First-principles data

formula	system	theory	remark	E$_{B}$(Ge 3d5/2) (adsorbate-free surface E$_{vac}$ = 0, calibrated to one experimental line) [eV]	Ge 3d5/2 binding energy shift relative to the substrate peak [eV]
(2×1)-reconstructed Ge(100) surface with each dimer atom capped by one H	surface Ge atom (bonded to 3 O of the adsorbate; 2.4 Å above the adsorbate-free surface's top heavy atom) beside reacted RuO4 (split into GeHO3Ru (with GeH from the slab, on Ge) and O (on Ge)), areal coverage of 0.78 per square nanometer	HSE06 ΔSCF on r2SCAN+rVV10 geometries	its lab check passed, but had no case like this; a 3p hole stands in for the 3d one; other products may be lower	34.66	0.95